Simulation summary

When a (100)-oriented tetragonal Co2ZrSi2 surface (space group I4/mmm) (3.7-Å-thick slab) is calculated with DFT-PBEsol, the mean distance to the nearest neighbour is 2.309 Å, the distance between the film's outermost nuclei is 2.461 Å and the shortest distance between two atoms is 2.214 Å.
When a neutral Ge-on-Si antisite (next to 4 Si) in GeSi2 (space group I-4m2) (30-atom cell, Si-rich) is calculated with DFT-PBE, the defect formation energy is -0.02 eV.
We ran DFT-PBEsol on monoclinic ZnCd2Hg3S3Te3 (space group Cm) and found that its highest zone-centre vibration of the computed cell is 287.6 cm⁻¹ and its energy of mixing from CdHgSTe and ZnHgSTe in the R3m structure is -0.205 meV/atom.
We ran PBE+D3 on a two-dimensional crystal of 4H-SnS2 (space group P6_3mc) (4L) (remark: doubtful) and found that its electron affinity is 5.39 eV. In experiments on SnS2 (P-3m1), the electron affinity is 4.16 eV (single crystal, 300 K, slight surface contamination, possible band bending, XPS and IPES).
When a (110)-oriented zinc-blende BP surface (16.1-Å-thick slab) is calculated with DFT-PBEsol, the ionization energy is 5.50 eV.
We ran DFT-PBEsol on rhombohedral PdAu (space group R-3m) (+0.8% biaxial strain in the (0001) plane ({111} of the parent cubic lattice)) and found that its lattice constant a is 2.840 Å and its lattice constant c is 13.61 Å.
When the (11-20) surface of KAgIn2Se2 (space group P-3m1) (8.1 Å film) is calculated with DFT-PBE, the theoretical smallest direct gap is 0.609 eV.
We ran DFT (LDA) on trigonal Bi6Te5Se (space group P3m1) and found that its volume is 32.3 Å³/atom.
We ran PET-OMat-S (machine-learned potential) on a (100)-oriented tetragonal Be3Ni surface (space group I4/mmm) (4.7-Å-thick slab) and found that its surface energy is 2.29 J/m2.
When monoclinic Sb4S3Te3 (space group P2_1/m) is calculated with DFT-r2SCAN (remark: doubtful: it includes the strain energy of another functional's geometry), the energy of formation is -0.18 eV/atom.
When the (11-20) surface of AlBN2 (space group P3m1) (8.6 Å film) is calculated with HSE06@PBE, the theoretical smallest direct gap is 3.916 eV.
When neutral antisite In on the Tl sublattice in TlInS2-II (28-atom supercell) is calculated with HSE06@PBE, the theoretical widest gap near the Fermi level is 0.929 eV and the theoretical gap between filled and empty levels is 0.929 eV. Measurements on undoped TlInS2 (C2/c) find a band gap of 2.2 eV (indirect).
We ran DFT (LDA) on monoclinic HfSiN2O (space group Cc) and found that its mean electron mass is 0.55 m_e.
We ran r2SCAN+rVV10 on a (001)-oriented orthorhombic YbSi surface (space group Cmcm) (9.6-Å-thick slab) and found that its density of states within about 0.2 eV of the Fermi level is 0.242 states/eV per atom.
When a (11-20)-oriented trigonal MgCd2ZnO4 surface (space group P3m1) (5.1-Å-thick slab) is calculated with DFT-PBEsol, the mean distance to the nearest neighbour is 1.993 Å, the distance between the film's outermost nuclei is 3.762 Å and the shortest distance between two atoms is 1.871 Å.
When substitutional Ge on the Sb site in rhombohedral K5CuSb2 (space group R-3m) ((0001) biaxial strain ε_∥ = +1.2% (ordered-cell indexing), 1 of 8 sublattice sites) is calculated with DFT (LDA) (remark: doubtful: it includes the strain energy of another functional's geometry), the substitution energy is 1.94 eV.
When a two-dimensional crystal of WS2 is calculated with MS2, the electron affinity is 3.85 eV.
When a (0001)-oriented phenacite-type Ge3N4 surface (7.7-Å-thick slab) is calculated with PBE0@PBE, the theoretical smallest direct gap is 2.809 eV.
We ran rVV10 on hexagonal BaGa5 (space group P6/mmm) and found that its density of states within about 0.4 eV of the Fermi level is 0.452 states/eV per atom.
When the (11-20) surface of O3-type NaCrS2 (space group R-3m) (5.3 Å film) is calculated with HSEsol (remark: doubtful: the cells may be in different spin or electronic states, so their differences needn't come from the stated change), the largest spin moment on one atom is 2.932 μB.
We ran DFT-PBEsol on the (10-10) surface of wurtzite AlAs (space group P63mc) (13.9 Å film) and found that its theoretical smallest direct gap is 1.562 eV. In the lab, bulk AlAs (F-43m) shows a smallest direct gap of 3.0 eV (298 K).
We ran DFT-PBEsol on the (11-20) surface of SnC (space group P3m1) (7.1 Å film) and found that its mean distance to the nearest neighbour is 1.891 Å, its distance between the film's outermost nuclei is 5.908 Å and its shortest distance between two atoms is 1.303 Å.
When the (110) surface of YInN2 (space group P4/mmm) (7.2 Å film) is calculated with DFT-PBEsol (remark: doubtful: it includes the strain energy of another functional's geometry), the surface energy is 0.98 J/m2.
When a two-dimensional crystal of As2S3 is calculated with DFT-PBE, the electron affinity is 3.84 eV.
When substitutional Au on the Mg site in monoclinic MgHfSi2O7 (space group C2) (1 out of 4) is calculated with DFT-PBE, the lattice constant a is 6.692 Å, the lattice constant b is 8.542 Å, the lattice constant c is 4.766 Å, the mean distance from the doped site to its 6 nearest neighbours is 2.445 Å and the change in volume per atom is 2.131 %.
We ran MACE-MPA-0 (machine-learned potential) on a (101)-oriented tetragonal CaFe2P2 surface (space group I4/mmm) (3.6-Å-thick slab) and found that its surface energy is 1.63 J/m2.
We ran DFT-r2SCAN on F substituting for O (4-fold site) in InAlO3 (space group P63/mmc) (1 in 18) and found that its theoretical widest gap near the Fermi level is 2.648 eV and its theoretical gap between filled and empty levels is 0.000 eV.
We ran DFT (LDA) on L12 ScAl3 (space group Pm-3m) and found that its density of states within about 0.4 eV of the Fermi level is 0.303 states/eV per atom.
When monoclinic SnGeSi2O8 (space group C2) is calculated with DFT-r2SCAN, the mean electron mass is 0.60 m_e.
We ran DFT-PBE on a (001)-oriented rock-salt MgO surface (6.2-Å-thick slab) and found that its electron affinity is 1.57 eV. In experiments on MgO (Fm-3m), the electron affinity is 0.85 eV.
When a (11-20)-cut slab of CdZnO2 (film thickness ~8 Å, plane indexed on the ordered lattice, Hg replacing the outermost Cd atoms) is calculated with DFT-PBE, the theoretical smallest direct gap is 1.101 eV.
When a two-dimensional crystal of monoclinic W2S3Se (space group Pm) (1-layer) is calculated with PBE+D3(BJ), the cleavage energy is 0.56 J/m2.